At the binary-encounter-Bethe (BEB) theory on Hartree-Fock orbitals with an ωB97M-V threshold level, gaseous MoBr(CO)3 (name: bromotricarbonylmolybdenum) (remark: not checked against measurements; Hartree-Fock's electronic state may differ from DFT's) shows a total EI cross section (10 eV) of 0.148 Å², a total EI cross section (12 eV) of 0.864 Å², a total EI cross section (15 eV) of 2.60 Å², a total EI cross section (20 eV) of 5.40 Å², a total EI cross section (30 eV) of 10.2 Å² and a total EI cross section (50 eV) of 14.4 Å².

According to r2SCAN+rVV10, near-interface oxygen vacancy in a-Al2O3/a-InGaZnO4 (6.4 Å into the amorphous InGaZnO4 from interface 1, total charge 0, reaction: the O vacancy + H2 → 2 H on its cations) (remark: one path at one site in one model; an end point may not be fully relaxed; the path dips below its end; not checked against measurements) has an energy change from the isolated neutral site and gaseous H2 to the final state of 0.96 eV.

At the hybrid DFT (HSE06) level, interstitial W in diamond cubic Si (Fd-3m) (net spin 1 μB at charge +1 and 0 μB at charge 0) (remark: such barriers missed their lab check, and real ones can be far lower) shows an activation barrier for capture of a hole at charge 0, Marcus model of 0.21 eV.

At the r2SCAN+rVV10 level, epitaxial Re strained to the in-plane lattice of Os(0001) (1 atomic layer) shows a Φ of 5.34 eV, a nearest-neighbour distance between first-layer atoms and substrate Os atoms of 2.61 Å, an average Bader charge of the first-layer atoms of 0.09 e, an absolute Hirshfeld spin moment per atom of the top layer of 0.00 Bohr magnetons and an Ed − EF of the surface layer of -0.84 eV.

At the transition-state theory on rev-vdW-DF2//r2SCAN+rVV10 level, the reaction [C4H9S]* + MoCl5 → Cl* + [C4H9S]MoCl4 at a full inhibitor layer of butanethiol (bound by BuSH + OH* → C4H9S* + H2O; 4.1 per nm²), less one molecule per cell, on a-WO3 surface (4.1 OH nm⁻²) representing the native oxide of tungsten (1.46 nm² supercell, gas pressure 10 Pa) (remark: not checked against measurements; from a constrained structure, not a true saddle; one patch of a glass that a learned potential made; with estimated vibrations) shows an Arrhenius activation energy of the reaction from the adsorbed state at 400 °C of 1.44 eV, a log10 k_fwd (k_fwd in s⁻¹, adsorbed reactant) at 400 °C of 2.5 and a log10 of the reaction probability at 400 °C of -6.5.

According to RPBE//rev-vdW-DF2, the reaction SiF* → F* + Si* on Si-terminated NbSi2(10-12) (remark: not checked against measurements) has a ΔE of reaction with adsorbates at infinite separation of 0.39 eV.

According to DFT (r2SCAN), YRhSi (Pnma) (r2SCAN structure, axes b < a < c) has a product of bulk resistivity and electron mean free path for current along a, with constant mean free path of 29.3 ×10⁻¹⁶ Ω m², a product of bulk resistivity and electron mean free path for current along b, with constant mean free path of 15.5 ×10⁻¹⁶ Ω m², a ρ₀λ product along c (constant mean free path approximation) of 27.1 ×10⁻¹⁶ Ω m² and a constant-mean-free-path ρλ (harmonic mean over the three principal axes) of 22.2 ×10⁻¹⁶ Ω m².

At the HISS level, hydrogen interstitial (H_i) in a-In-Ga-Zn-O with In:Ga:Zn = 3:1:2 (sample #1 (168 atoms), Fermi level at the CBM, relative to ½H2) (remark: a learned potential made the glass; not checked against measurements) shows an E_form (q = +1, most stable site) of -0.94 eV, an energy of formation at the most favourable site (charge -1, only the hydride included at -1) of 0.41 eV and a lowest formation energy over all sites for a hydroxyl next to two trapped electrons at charge -1 of 0.41 eV.

At the PBEsol on HSE06 geometries level, the mean line of the regular Si atoms inside the amorphous SiO2 in a stack of SiO2 on the polar planes of GaN (remark: one small model of the interface; the frozen core made Si's shifts 12% too large in test molecules) shows a SD of the initial-state Si 2p CLS over atomic sites of 0.14 eV.

According to r2SCAN+rVV10 on rescaled rev-vdW-DF2 geometries, Ni/Si-terminated NiSi(010) with one Ni atom 3.3 Å below the surface replaced by N (off-site relaxation of N, indices for a cell with b < a < c) (remark: the same calculation in rev-vdW-DF2 missed its lab check on pure metals) has a ΔE for host + NH3(g) → host with N replacing one Ni + 3/2 H2(g) + Ni(s, ferromagnetic) of 2.63 eV and a segregation energy relative to the equivalent site 5.0 Å below the surface (negative if this site is favored) of -0.30 eV.

According to transition-state theory on r2SCAN+rVV10, the reaction O-H* + Mo(MeCp)(CO)2(NO) → O-Mo(CO)2(NO)* + MeCpH (Mo(MeCp)(CO)2(NO) = dicarbonyl(methylcyclopentadienyl)(nitrosyl)molybdenum) at a full inhibitor layer of acetylacetone (enol) (bound by Hacac + OH* → C5H7O2* + H2O; 3.6 per nm²), less one molecule per cell, on amorphous Al2O3 with 7.2 OH/nm² (1.11 nm² supercell, gas pressure 10 Pa) (remark: not checked against measurements; one patch of a glass that a learned potential made; the slab has a lower form; with estimated vibrations) has a log10(r_net / s⁻¹) per site at 150 °C, competing reactions neglected of -15.6, a log10(r_net / s⁻¹) per site at 250 °C, competing reactions neglected of -13.0 and a log10(r_net / s⁻¹) per site at 350 °C, competing reactions neglected of -11.3.

According to rev-vdW-DF2, an adlayer of TaCp on Al-terminated Al3Ta(110) (surface cell area 1.86 nm²) (remark: not checked against measurements; lies above a mixture of thinner and denser layers in rev-vdW-DF2; the program warned about an electronic state) has an E_f per adsorbate at 3.2 nm⁻² (average, referenced to Ta(s), CH4(g) and H2(g)) of 4.92 eV.

According to a collision-limit estimate on ωB97M-V//PBE0-D3(BJ), the gas-phase reaction CoCp(vtms)(CO) → CoCp(CO) + SiMe3(vinyl) (vtms: vinyltrimethylsilane) (remark: not checked against measurements; unsure, as CCSD(T) disagrees; at the collision or kT/h limit) has an upper-bound log10 k(p→∞) at 400 °C, with k in s⁻¹ of 13.1.

According to ωB97M-V/SMD//B3LYP-D4 with no outer waters, [IrCl6]2- (solvent: water) (geometry: octahedral, multiplicity: 2) has a HOMO energy of -9.061 eV, a lowest unoccupied molecular orbital (LUMO) energy (state may be diffuse) of -2.275 eV, an implicit solvation energy of -674.1 kJ mol⁻¹ and an electric dipole moment with respect to the center of mass of 0.01 D.

At the RPBE-D3//r2SCAN+rVV10 level, acetylacetone (enol) adsorbed on hydroxylated bixbyite Y2O3(111), with 3.1 bridging OH per nm² (molecular adsorption, coverage 0.52 nm⁻²) (remark: not checked against measurements; at best metastable, as a reacted form is lower in r2SCAN+rVV10) shows an adsorption energy, negative when adsorption is favourable of -0.88 eV.

At the r2SCAN+rVV10 level, wurtzite GaN with Mg on 25% of the cation sites and Ge on 25% of the cation sites (stress-free, one quasi-random Ga24Mg12Ge12N48 cell) shows an effective coordination number of Ga of 3.9, a mean bond distance of Ga to its bonded neighbours of 1.944 Å, an effective coordination number of Mg of 3.9, a mean bond distance of Mg to its bonded neighbours of 2.043 Å, an effective coordination number of Ge of 3.8 and a mean bond distance of Ge to its bonded neighbours of 1.870 Å.